bare α-Al2O3(0001), reaction Ta(NtBu)(NEt2)3 → Ta(NtBu)(NEt2)2* + NEt2* (dissociative adsorption), 1.37 nm² cell by RPBE//r2SCAN+rVV10 (remark: r2SCAN+rVV10 missed its lab check on barriers) -> E<sub>act</sub> (adsorbed reactants → TS) 0.60 eV, energy of the transition state with respect to the infinitely separated reactants 0.29 eV, energy barrier in the reverse direction -0.01 eV
α-cristobalite SiO2(101) with 4.9 single silanols per nm², reaction O-Si(OEt)3* + H2O + H2O → O-Si(OH)(OEt)2* + EtOH + H2O (co-reactant's ligand exchange; following O-H* + Si(OEt)4 → O-Si(OEt)3* + EtOH; the grafted Si is bonded to one O of the surface), 1.63 nm² cell by rev-vdW-DF2//r2SCAN+rVV10 (remark: r2SCAN+rVV10 missed its lab check on barriers; a lower path may exist) -> barrier height referenced to the adsorbed state 1.45 eV, TS energy vs. separated reactants 0.29 eV, barrier for the back reaction of the adsorbed products 0.63 eV, maximum uphill energy along the full pathway through desorption, from any state to any later one 1.45 eV
Ge(111):H with one H per top Ge, etch step (*Ge)3GeBr + H2O(g) → (*Ge)2GeBr(OH) + *GeH (H2O breaking the Ge-Ge back bond), 1.25 nm² cell by RPBE//r2SCAN+rVV10 (remark: r2SCAN+rVV10 missed its lab check on barriers) -> E(TS) − E(adsorbed state) 2.55 eV, E<sub>TS</sub> relative to the separated reactants 2.53 eV, transition-state energy relative to the final state, E<sub>TS</sub> − E<sub>FS</sub> 1.15 eV
otherwise H-covered Si(110), reaction Br* + H* → HBr(g) (recombinative desorption) at two top atoms that face each other across a trough (Si-Br and Si-H), 1.25 nm² cell by HSE06-D3(BJ)//r2SCAN+rVV10 (remark: r2SCAN+rVV10 missed its lab check on barriers; no saddle was found) -> forward activation energy 3.24 eV
a-Si<sub>3</sub>N<sub>4</sub> with 4.3 NH<sub>2</sub>/nm² and 4.3 NH/nm², etch step (*N)2SiF2 + HF(g) → (*N)SiF3 + *NH (HF breaking the Si-N back bond; once the site has reacted with 1 HF), at the Si that starts bonded to F at 1.59, F at 1.61, N at 1.73 and N at 1.75 Å, whose 1.73 Å bond breaks, 1.16 nm² cell by RPBE//r2SCAN+rVV10 (remark: r2SCAN+rVV10 missed its lab check on barriers; a proton is already shared or passed in the adsorbed state; its edge-sharing tetrahedra may be unusually reactive; one patch of a glass that a learned potential made; one site of one small amorphous model; the surface is metastable, as it has a lower form) -> E<sub>act</sub> (adsorbed reactants → TS) 1.51 eV